Crystal, Symmetry, Case, Functional, Remark, Result
amorphous InGaZnO4 (cooled at 3 K/ps), -, "O atom (neighbours Zn at 1.97 Å (which has 4 O), In at 2.23 Å (6 O), In at 2.26 Å (6 O), In at 2.27 Å (6 O)), defect-free, quenched sample 4, 1 eV broadening, energy scale calibrated to ZnO's measured peak", LAK with a full core hole on r²SCAN geometries, such values missed their lab check; a learned potential made the glass, onset energy of the oxygen K-edge NEXAFS spectrum at the 0.25 Mb level 531.59 eV; intensity-weighted mean energy of the O K-edge absorption (528–548 eV) 538.17 eV; O K-edge XANES peak energy (peak 1 of 3) 533.1 eV; O K-edge absorption peak energy (2nd of 3 peaks) 537.2 eV; O K-edge XAS peak energy E_peak (3rd of 3) 539.3 eV
gas-phase dissociation Mo(allyl)(CO) → Mo(CO) + allyl, -, -, CCSD(T)//ωB97X-D3(BJ), not checked against measurements; some of this molecule's thresholds have a large triples correction; a ground state's spin is unsure, energy required to break the bond at T = 0 K 3.13 eV
gas-phase dissociative electron attachment e⁻ + ZnMe2(PH3) → ZnMe(PH3)⁻ (as loosely held pieces) + CH3, -, -, CCSD(T)//ωB97X-D3(BJ), not checked against measurements, thermochemical threshold E_th(0 K) 2.29 eV
bare (101) surface of anatase TiO2, -, "etch step PF3(g) → F (on 1 Ti) + PF2 (on 1 O and 1 Ti) (PF3 breaking its P-F bond), 1.16 nm² supercell", r²SCAN+rVV10, so low a frequency is only rough, lower-bound value of the transition structure's imaginary frequency 179 cm-1
additional scandium atom in the amorphous SiO2 matrix, -, "q = +1 e, averaged over the simulation cells", r²SCAN+rVV10 on r²SCAN geometries, the same calculation in r2SCAN missed its lab check; a learned potential made the glass; an electronic state is unsure; a lower path may be missing, energy barrier to migrate 10 Å from the most stable site 3.00 eV
gas-phase reaction CoCp(CO)2 + Si(CH3)(OSiH3)3 → Co(CH3)(CO)2 + Si(OSiH3)3(cyclo[CHCHCHCHCH]), -, second reactant: a molecular model of a methyl; surface modeled: a low-k organosilicate, r²SCAN-D4//ωB97X-D3(BJ), not checked against measurements, "TS enthalpy at 298 K relative to separated reactants (singlet pathway, step 2 of 2) 247.2 kJ/mol"
InAl7N8, Cm, "Ni on Al's site, an ordered alloy, on the 2a site with 4 N neighbours at a mean 1.91 Å", DFT-HSE06, less sure for a partly filled d or f shell; the host's gap may be too narrow; this method missed its lab check, (+1/0) charge transition level above the VBM 0.13 eV; (+1/0) charge transition level below the CBM 4.42 eV; (0/-1) charge transition level above the VBM 1.85 eV; (0/-1) charge transition level below the CBM 2.70 eV
HfReSi, "P-62m, No. 189", r2SCAN-relaxed structure, DFT-HSE06, -, "product of bulk resistivity and electron mean free path for current along a, with constant mean free path 58.9 ×10⁻¹⁶ Ω m²; (ρ₀λ)_c, constant mean free path 20.2 ×10⁻¹⁶ Ω m²; ρλ product (constant mean free path, from the direction-averaged conductivity) 35.9 ×10⁻¹⁶ Ω m²"
(20-25) twin–matrix interface in WC-type WC, -, -, DFT-PBEsol, not checked against measurements; a lower structure may exist; the work of separation may be too high; may not be converged, "work of separation, W_sep 6.98 J/m^2"
amorphous In-Ga-Zn oxide (In:Ga:Zn = 1:1:4), -, "Ga atom (neighbours O at 1.84, 1.88 and 1.93 Å; H at 1.59 Å; nearest metal Zn at 3.02 Å; 1.59 Å from the defect) at interstitial H (charge -1; as H on metal; nearest metals Ga at 1.6 Å, In at 2.2 Å, Zn at 2.5 Å, In at 3.4 Å and Ga at 3.5 Å)", LAK on r²SCAN geometries, such values missed their lab check; a learned potential made the glass; usually not the lowest form at this charge; includes a lasting rearrangement of the glass, quadrupole interaction constant C_Q of the ⁷¹Ga nucleus 28.9 MHz; asymmetry parameter η of the electric field gradient tensor 0.66
diamond cubic Si, "Fd-3m, No. 227", "substitutional Co dopant (Co_Si), total magnetic moment 2 μB for q = -1 and 3 μB for q = -2", DD-r²SCAN, "such barriers missed their lab check, and real ones can be far lower", "ΔE_b for electron capture, q = -1 (classical, from potential energy curves along the configuration coordinate) 0.01 eV; nonradiative electron capture barrier in the Marcus approximation, charge state -1 before capture 0.01 eV; hole capture barrier from Marcus theory (initial charge state -2) 1.50 eV"
missing O atom near the interface of amorphous Al2O3 with amorphous InGa3Zn2O8, -, "a-InGa3Zn2O8 side, 1.6 Å from interface 2, local coordination 1 Ga + 2 Zn, Fermi level at the valence band maximum of a-InGa3Zn2O8, O2 molecule reference", DFT-r2SCAN, one site in one model; includes a wider rearrangement of the stack; a lower structure may be missing; not checked against measurements, formation energy of the defect with charge q = +2 -1.45 eV
monoclinic HfO2, "P2_1/c, No. 14", interstitial Cu atom (Cu_i), DFT-HSE06, a lower state may be missing; less sure for a partly filled d or f shell; the host's gap may be too narrow; this method missed its lab check, (+3/+2) charge transition level above the VBM 0.54 eV; (+3/+2) charge transition level below the CBM 5.14 eV; (+2/+1) charge transition level above the VBM 2.44 eV; (+2/+1) charge transition level below the CBM 3.24 eV; (+1/-1) charge transition level above the VBM 4.85 eV; (+1/-1) charge transition level below the CBM 0.83 eV
multilayer MoS2 with 4 layers in an AbA–CaC–BcB–CbC arrangement, -, "registry given bottom first, anions in caps", r²SCAN+rVV10, not checked against measurements, "electrostatic potential offset of layer 2 relative to layer 1 (averaged over each layer's atoms, layers labelled from the bottom) 62.7 mV; interlayer charge transfer (electrons moving from layer 1 up to layer 2) -1.79 ×10¹² cm⁻²; electrostatic potential offset of layer 3 relative to layer 2 (averaged over each layer's atoms, layers labelled from the bottom) 55.2 mV; interlayer charge transfer (electrons moving from layer 2 up to layer 3) -1.76 ×10¹² cm⁻²; electrostatic potential offset of layer 4 relative to layer 3 (averaged over each layer's atoms, layers labelled from the bottom) -7.5 mV; interlayer charge transfer (electrons moving from layer 3 up to layer 4) 0.10 ×10¹² cm⁻²"
free-standing (111) slab of polar orthorhombic (Pca21) ZrO2 with 2 cation layers, -, "polar axis along c, clean surfaces", HSE06 on r²SCAN+rVV10 geometries, not checked against measurements; the k-mesh can miss a band edge, bulk-referenced electron affinity (positive polarization face) 2.29 eV; electron affinity of the P− face measured from the bulk E_C 2.68 eV
star-C4 adsorbed on Al/Sc-terminated Al3Sc(111), -, star-C4: three bare carbon atoms around a fourth, RPBE//rev-vdW-DF2, the same calculation in rev-vdW-DF2 missed its lab check, formation energy with CH4(g) and H2(g) as reference states 8.03 eV